First-principles data

[r²SCAN+rVV10] amorphous SiO2 surface model (OH coverage = 4.1 nm⁻²), gain peak (mostly the bend of OH bonded to Si) in the infrared difference spectrum (after less before, reacting groups only, field normal to the surface, 20 cm-1 line width) of the step O-H* + SiMe3(NMe2) → O-SiMe2(NMe2)* + CH4, simulation cell of 1.5 nm² (remark: not checked against measurements; one small patch, and a learned potential made the glass; noisy force constants; the product may have lower forms): increase in infrared intensity per cell (equivalent single line of the same height) = 17 km/mol
[r²SCAN+rVV10] β-Si3N4(0001) with 6.0 NH2/nm² and 6.0 NH/nm², gain peak (mostly the antisymmetric N-H stretch of weakly hydrogen-bonded NH2 bonded to Si) in the infrared difference spectrum (after less before, reacting groups only, field normal to the surface, 20 cm-1 line width) of the step N-H* + SiMe2(NMe2)2 → N-SiMe(NMe2)2* + CH4, simulation cell of 1.5 nm² (remark: not checked against measurements; the product may have lower forms): increase in infrared intensity per cell (equivalent single line of the same height) = 19 km/mol
[r²SCAN+rVV10] H/Si(001)-(2×1) (fully covered apart from the reacting sites), gain peak (mostly the antisymmetric Si-H stretch of SiH3 bonded to Ge) in the infrared difference spectrum (after less before, reacting groups only, field normal to the surface, 20 cm-1 line width) of the step Si2H6(g) → SiH3* + SiH3* (at neighbouring atoms of two dimers in one row (bare Ge and bare Ge)), simulation cell of 2.4 nm² (remark: not checked against measurements; this method's intensities are noisy on Si and Ge, and weak ones by twofold or more; the product may have lower forms): increase in infrared intensity per cell (equivalent single line of the same height) = 27 km/mol